Relaxed structures from a DFT study of the aqueous equilibrium [Hg(H2O)6]²⁺ + Br⁻ ⇌ [HgBr(H2O)5]⁺ + H2O

They can include metastable forms and fragments. Learned potentials proposed many of the starting structures.

A dissolved species (1 Br, 6 H, 1 Hg and 3 O atoms, charge +1, singlet), relaxed in B3LYP-D4 in a continuum of water:
11
pbc="F F F"
Hg -0.324 0.994 -0.331
Br -1.043 3.218 -1.166
O -1.619 -0.976 0.013
O 0.689 0.278 1.686
O 1.227 -0.521 -1.335
H -2.378 -0.995 -0.595
H -1.093 -1.762 -0.215
H 0.06 -0.281 2.175
H 0.858 1.037 2.27
H 1.88 -0.039 -1.869
H 1.743 -0.953 -0.633

A dissolved species (1 Br, 8 H, 1 Hg and 4 O atoms, charge +1, singlet), relaxed in B3LYP-D4 in a continuum of water:
14
pbc="F F F"
Hg 0.026 -0.674 -0.638
Br 0.396 -3.03 -1.378
O -2.209 -0.72 0.676
O -0.872 1.419 -0.94
O 2.063 0.649 -1.427
O 0.872 0.113 1.535
H -2.757 -1.444 0.332
H 2.675 0.693 -0.674
H 0.283 0.81 1.868
H -0.22 2.113 -0.739
H 0.797 -0.604 2.187
H -1.591 1.537 -0.295
H -1.999 -0.986 1.586
H 2.536 0.124 -2.094

A dissolved species (1 Br, 10 H, 1 Hg and 5 O atoms, charge +1, singlet), relaxed in B3LYP-D4 in a continuum of water:
17
pbc="F F F"
Hg 0.287 -0.506 -0.282
Br 1.18 -2.811 -0.787
O -0.349 0.471 -2.562
O -0.436 1.634 0.275
O -2.249 -0.903 -0.004
O 2.466 0.85 -0.441
O 0.398 -0.364 2.319
H -2.509 -0.538 0.858
H -1.312 1.815 -0.108
H 0.082 -0.064 -3.248
H 2.368 1.648 0.104
H -0.139 -1.092 2.672
H -1.298 0.308 -2.688
H 3.181 0.349 -0.016
H -0.57 1.64 1.238
H -2.402 -1.858 0.081
H 1.305 -0.579 2.589

A dissolved species (1 Br, 4 H, 1 Hg and 2 O atoms, charge +1, singlet), relaxed in B3LYP-D4 in a continuum of water:
8
pbc="F F F"
Hg -0.254 -0.318 -1.08
Br -1.831 -0.017 -2.921
O -0.793 0.947 0.968
O 1.451 -0.901 0.145
H -0.073 1.564 1.182
H -1.566 1.512 0.802
H 1.192 -1.063 1.072
H 1.871 -1.724 -0.167

A dissolved species with 12 outer waters (1 Br, 32 H, 1 Hg and 16 O atoms, charge +1, singlet), relaxed in B3LYP-D4 in a continuum of water:
50
pbc="F F F"
Hg 0.683 0.009 -0.882
Br 2.212 -1.334 -2.381
O -1.338 -1.543 -0.696
O -0.823 1.709 -0.651
O 2.309 1.903 -0.148
O 1.036 -0.781 1.401
H -1.49 -1.847 -1.629
H 3.014 1.364 0.281
H 0.309 -0.376 1.947
H -0.461 2.378 -0.006
H 0.764 -1.73 1.317
H -1.647 1.332 -0.238
H -0.974 -2.292 -0.165
H 2.606 2.207 -1.041
O -1.086 0.147 2.792
H -1.758 0.3 2.091
H -0.858 1.036 3.162
O 0.435 3.351 1.057
H 0.489 4.293 0.835
H 1.266 2.934 0.703
O -1.386 -2.512 3.514
H -2.332 -2.694 3.621
H -1.328 -1.538 3.372
O -0.178 -3.2 1.135
H -0.66 -3.121 1.992
H 0.243 -4.091 1.113
O -0.155 2.45 -3.238
H -0.55 2.322 -2.347
H -0.586 3.237 -3.606
O -0.801 0.138 -4.649
H -1.413 0.413 -5.348
H -0.59 0.965 -4.155
O -0.229 2.599 3.621
H -0.903 3.208 3.959
H 0.021 2.955 2.734
O 3.681 0.037 1.317
H 4.017 0.317 2.182
H 2.779 -0.319 1.491
O 2.588 2.724 -2.729
H 2.835 3.654 -2.849
H 1.63 2.681 -2.957
O -1.686 -2.094 -3.314
H -1.397 -1.272 -3.786
H -2.614 -2.216 -3.563
O 1.071 -5.656 0.965
H 0.458 -6.408 0.951
H 1.658 -5.837 1.716
O -2.744 0.326 0.567
H -3.705 0.355 0.45
H -2.413 -0.481 0.093

A dissolved species with 12 outer waters (1 Br, 34 H, 1 Hg and 17 O atoms, charge +1, singlet), relaxed in B3LYP-D4 in a continuum of water:
53
pbc="F F F"
Hg -0.326 -0.516 0.019
Br 0.209 -3.011 -0.012
O -1.939 -0.648 2.133
O -1.128 1.64 0.073
O 1.321 0.308 -1.745
O 1.249 0.467 1.838
H -1.481 -1.296 2.729
H 2.16 0.317 -1.22
H 0.639 1.058 2.33
H -0.742 2.122 -0.706
H 1.488 -0.262 2.46
H -2.116 1.66 -0.066
H -1.768 0.233 2.524
H 1.408 -0.403 -2.435
O -2.145 -0.851 -1.845
H -2.327 0.019 -2.28
H -2.888 -0.998 -1.219
O -3.785 1.696 -0.349
H -4.032 0.775 -0.087
H -4.298 2.29 0.218
O -3.922 -0.937 0.299
H -4.673 -1.485 0.571
H -3.283 -0.932 1.054
O -0.074 2.533 -2.23
H 0.574 1.783 -2.178
H 0.441 3.343 -2.365
O -2.647 1.631 -2.942
H -1.768 2.043 -2.798
H -3.158 1.859 -2.139
O 3.339 0.312 0.072
H 4.082 0.96 0.087
H 2.699 0.593 0.764
O -0.91 1.936 2.773
H -1.027 2.144 1.82
H -1.063 2.76 3.259
O 1.446 -1.633 -3.624
H 1.656 -1.271 -4.498
H 0.524 -1.989 -3.704
O -1.114 -2.587 -3.668
H -1.562 -1.997 -3.012
H -1.576 -2.431 -4.505
O -0.595 -2.405 3.717
H 0.364 -2.212 3.594
H -0.759 -2.268 4.662
O 3.432 -2.295 1.015
H 3.516 -1.383 0.646
H 2.659 -2.664 0.549
O 5.482 2.055 0.025
H 5.788 2.323 0.907
H 5.281 2.891 -0.425
O 2.06 -1.707 3.301
H 2.641 -1.999 2.551
H 2.646 -1.568 4.06
